First-principles data

## wurtzite AlN [P6_3mc, No. 186], nickel substituting for aluminum (NiAl)
r2SCAN with HSE06 band edges results
remark: less sure for a partly filled d or f shell; a charge may not be stable; the host's gap may be too narrow; this method missed its lab check
transition level ε(+2/+1) measured from the VBM: 0.08 eV
transition level ε(+2/+1) measured down from the CBM: 5.52 eV

## Ta_W defect in a free-standing 2H-WS2 monolayer
rev-vdW-DF2 results
remark: such values missed their lab check
transition level ε(0/−1) measured from the VBM: 0.49 eV
transition level ε(0/−1) measured down from the CBM: 1.37 eV
position of the 0/-1 defect transition level relative to E_vac: -5.44 eV

## 4H-SiC [P63mc], Pt on Si's site, on the hexagonal site of Si, net spin 0 μB at charge +2 and 1 μB at charge +1
r2SCAN results
remark: this method missed its lab check
transition level ε(+2/+1) measured from the VBM: 0.33 eV
transition level ε(+2/+1) measured down from the CBM: 2.28 eV

## ZnInGaO4 [R3m, No. 160], lead substituting for zinc (PbZn)
r2SCAN with HSE06 band edges results
remark: spin-orbit coupling matters here, and is left out; the host's gap may be too narrow
transition level ε(+2/+1) measured from the VBM: 1.91 eV
transition level ε(+2/+1) measured down from the CBM: 1.12 eV
transition level ε(+1/0) measured from the VBM: 2.20 eV
transition level ε(+1/0) measured down from the CBM: 0.83 eV

## zinc-blende InSb [F-43m, No. 216], ruthenium interstitial (Ru_i)
HSE06 results
remark: an unsure finite-size correction; a lower state may be missing; spin-orbit coupling matters here, and is left out; a less sure level; less sure for a partly filled d or f shell; the guest may have taken a host atom's site; this method missed its lab check
transition level ε(+1/0) measured from the VBM: 0.22 eV
transition level ε(+1/0) measured down from the CBM: 0.14 eV

## C_S in free-standing monolayer GaS
r2SCAN+rVV10 results
remark: such values missed their lab check
transition level ε(+2/+1) measured from the VBM: -0.60 eV
transition level ε(+2/+1) measured down from the CBM: 3.40 eV
position of the +2/+1 defect transition level relative to E_vac: -7.09 eV
transition level ε(+1/0) measured from the VBM: -0.05 eV
transition level ε(+1/0) measured down from the CBM: 2.86 eV
position of the +1/0 defect transition level relative to E_vac: -6.55 eV

## beta-Si3N4 [P63/m], interstitial Ir, net spin 1 μB at charge +2 and 2 μB at charge +1
HSE06 results
transition level ε(+2/+1) measured from the VBM: 1.54 eV
transition level ε(+2/+1) measured down from the CBM: 4.22 eV

## cubic In2O3, oxygen self-interstitial (O_i), in its lowest form at each charge
HSE06 results
remark: not checked against measurements
transition level ε(+2/+1) measured from the VBM: 0.66 eV
dε(+2/+1)/dP, referenced to the VBM: -11 meV/GPa
pressure coefficient of EC − ε(+2/+1): 48 meV/GPa

## ordered Sc0.125Al0.875N [Cm, No. 8], molybdenum substituting for scandium (MoSc), an ordered alloy
HSE06 results
remark: less sure for a partly filled d or f shell; a charge may not be stable; the host's gap may be too narrow
transition level ε(−1/−2) measured from the VBM: 5.16 eV
transition level ε(−1/−2) measured down from the CBM: 0.22 eV

## monoclinic HfO2 [P2_1/c, No. 14], boron interstitial (B_i), net spin 1 μB at charge -2 and 0 μB at charge -3, in a metastable form at charge -3
r2SCAN results
remark: one charge is never the lowest (negative U); this method missed its lab check
transition level ε(−2/−3) measured from the VBM: 4.08 eV
transition level ε(−2/−3) measured down from the CBM: 0.51 eV

## Si2N2O [Cmc21], vacancy of Si, net spin 0 μB at charge 0 and 1 μB at charge -1, in a metastable form at charge -1
HISS results
remark: one charge is never the lowest (negative U); this method missed its lab check
transition level ε(0/−1) measured from the VBM: 3.58 eV
transition level ε(0/−1) measured down from the CBM: 3.85 eV

## O interstitial inside the layer of free-standing monolayer 2H-MoTe2
dielectric-dependent range-separated hybrid r2SCAN results
remark: such values missed their lab check
transition level ε(+1/0) measured from the VBM: 0.14 eV
transition level ε(+1/0) measured down from the CBM: 1.76 eV
position of the +1/0 defect transition level relative to E_vac: -5.26 eV